Computed values

At the HSE06 (partly with r2SCAN force constants) + T-matrix level, Sb on Al's site in alpha-Al2O3 (space group R-3c) (neutral) (remark: not checked against measurements) shows a f_res,min from the phonon scattering phase shifts, sharp or broad resonance of 3.8 THz. According to r2SCAN+rVV10//rev-vdW-DF2, atomic Mo adsorbed on Si-terminated Mo3Si(110) precovered with 5.9 Si per nm² (1.35 nm² cell) (remark: the same calculation in rev-vdW-DF2 missed its lab check on clean surfaces; the surface itself rearranges) has a formation energy, Mo(s) reference of 0.53 eV and a change in E_ads with respect to the pristine surface (positive = less strongly bound) of -0.73 eV. According to rev-vdW-DF2, the reaction CH3CH2I* → C2H5* + I* on Mo(110) precovered with 2.3 (EtCp) per nm² (1.75 nm² cell) (remark: this method missed its lab check on clean surfaces' barriers; the barrier may be too high, as the path starts above the reactants' lowest state; the barrier may be too low, as DFT didn't follow the whole path) has an activation energy (Ea) relative to the adsorbed reactant state of 0.40 eV and a reverse Ea relative to isolated adsorbed products of 2.28 eV. At the rev-vdW-DF2 on r2SCAN+rVV10 geometries level, a single O atom interacting with a perfect free-standing monolayer of 1H-WSe₂ (remark: r2SCAN+rVV10 missed the one such barrier measured; a lower site may be missing; the highest hop lies on one face, not in the crossing; partly strain, at r2SCAN+rVV10's lattice constant) shows an activation energy for passage through the sheet from the lowest-energy site of 2.25 eV. At the ωB97M-V//ωB97X-D3(BJ) level, gaseous Mn(CF3)(CO)5 (name: pentacarbonyl(trifluoromethyl)manganese) shows a Mn 3d weight in the excess-electron MO of the fragmented anion of 45 %, a C 2p weight in the excess-electron MO of the fragmented anion of 28 %, an O 2p weight in the excess-electron MO of the fragmented anion of 14 %, a C 2s weight in the excess-electron MO of the fragmented anion of 6 %, an excess-electron MO character beyond the occupied free-atom AO shells in the dissociated anion of 5 % and a ⟨r²⟩^(1/2) of the extra electron's orbital in the dissociated anion of 1.8 Å. At the r²SCAN level, B on Si's site next to interstitial Cr in diamond cubic Si (space group Fd-3m) (charge +1, Cs but nearly C3v symmetry, local vibrational mode: the 2nd highest of 2) shows a fractional contribution of the defect's boron atom to the kinetic energy of the mode of 0.59, a greater of the fractional contributions to the mode kinetic energy from the 2 Si neighbours 2.15 Å away from the B of the defect of 0.12, a mode KE fraction on one Si at 2.15 Å from defect B (lower of 2 values) of 0.10, a fraction of the mode's kinetic energy on a Si atom 2.18 Å from the defect's B atom of 0.03 and a displacement angle θ relative to ⟨110⟩ (defect B) of 2 °. According to LC-ωPBE-D3(BJ)/SMD//B3LYP-D4, the Si–O bond cleavage of Si(OH)₃–OSi(CH₃)₃ by H₃PO₄ in aqueous solution (cluster model of a silylated oxide or low-k dielectric film) (3 added explicit waters, c(etchant) = 1 mol/L, along the associative path) (remark: this method missed its lab check) has an effective activation Gibbs energy at 25 °C (maximum rise above the lowest preceding minimum, reactants included) of 73.5 kJ mol⁻¹ and a log10 of the pseudo-first-order Eyring rate constant per bond in s⁻¹ at 25 °C and 1 mol/L etchant of -0.1. At the r2SCAN ΔSCF level, an N atom (bonded to 6 Ti at 2.08 to 2.25 Å; 2.8 Å from the defect's centre; 4.4 Å into the electrode from the electrode's other outer plane) at an N vacancy (4.4 Å into the electrode from the electrode's outer plane) in a stack of stack of HfO₂ (monoclinic, (010) orientation) between TiN(001) electrodes with its oxygen content raised by 7.5 atoms/nm² (remark: atoms' shifts narrowly missed their lab check; one small model of the interface) shows a N 1s BE shift vs. the same atom without the defect of -0.05 eV. At the LAK on r2SCAN geometries level, a Ga atom (bonded to 4 O; 3.28 Å from the defect) at an O vacancy (charge 0; the missing O was bonded to 4 In; nearest metals In at 1.7 Å, In at 2.1 Å, In at 2.1 Å, In at 2.3 Å and Ga at 3.3 Å) in amorphous oxide with a metal composition of In:Ga:Zn = 3:2:1 (remark: such values missed their lab check; a learned potential made the glass) shows a gallium-71 quadrupolar coupling C_Q of -17.7 MHz. According to BEEF-vdW on rescaled rev-vdW-DF2 geometries, S in place of one N atom 4.8 Å below the N-terminated ε-TaN(10-11) surface (remark: the same calculation in rev-vdW-DF2 missed its lab check on pure metals) has a substitution energy (S taken from gaseous H2S minus H2, N returned to gaseous NH3 minus 3/2 H2) of 2.70 eV. At the r2SCAN+rVV10 level, the reaction Si-H + H2 → Si-H + H2 of one molecule with one Si-H bond in Si₅₂N₅₆H₁₆ model of Si-rich a-SiN:H with 13% hydrogen content (at a representative 1.49 Å bond, Si site with 1 H, 1 N and 2 Si, departing H bonded to 1 Si) (remark: not checked against measurements; the glass is a bond-switching model) shows a reactant complex energy with respect to the isolated molecule and the empty glass of 0.42 eV. At the r²SCAN level, the 36 Ga atoms in amorphous In-Ga-Zn oxide (In:Ga:Zn = 2:3:1) (defect-free, quenched sample 7) (remark: not checked against measurements; a learned potential made the glass) shows a std dev of initial-state ΔBE(Ga 1s) over atomic sites of 0.26 eV, a minimum initial-state Ga 1s binding energy shift relative to the mean of -0.67 eV and a maximum ΔEB(Ga 1s) (initial-state, relative to the atoms' mean) of 0.54 eV.